First-principles data

| formula | symmetry | system | theory | remark | result |
|---|---|---|---|---|---|
| SiF4 adsorption on Si(100)-2×1 with a single H on each atom of every dimer | - | adsorbed as the whole molecule, 0.85 per square nanometre | rev-vdW-DF2//r2SCAN+rVV10 | not checked against measurements | adsorption energy, defined as E(adsorbate/surface) − E(surface) − E(free adsorbate) -0.19 eV |
| gas-phase dissociative ionization e⁻ + SiMe3(iPr) → SiMe3⁺ + iPr + 2 e⁻ | - | - | B2GP-PLYP-D3(BJ)//ωB97X-D3(BJ) | not checked against measurements | 0 K thermochemical threshold energy 9.70 eV |
| H atom transfer from adsorbed SiH2F2 to the Si-terminated NiSi2(111) surface, leaving SiHF2* | - | - | harmonic transition-state theory on r2SCAN+rVV10//rev-vdW-DF2 | the same calculation in rev-vdW-DF2 missed its lab check on barriers | log10 of the forward rate constant in s⁻¹ at 200 °C 5.9; log10 of the forward rate constant in s⁻¹ at 300 °C 6.9; log10 of the forward rate constant in s⁻¹ at 400 °C 7.6; base-10 logarithm of the per-site reverse rate constant in s⁻¹ at 300 °C and unit coverages 0.3; reactive sticking coefficient at 300 °C (log10) -6.4 |
| MgO | Fm-3m | carbon substituting for magnesium, q = -2, spin moment 2 μB, C relaxed off-site into an interstitial-vacancy-like configuration, defect density 1e20 cm⁻³, without phonon-carrier scattering | HSE06 (partly with r2SCAN force constants) + T-matrix and Boltzmann transport | the same calculation in r2SCAN missed its lab check on dopants that give free carriers; the defect's scattering is probably a little low; leaves out scattering by the defect's spin or reorientation | loss of lattice thermal conductivity (LTC) at 300 K 40 %; defect-induced thermal resistivity at 300 K 12 m K/kW |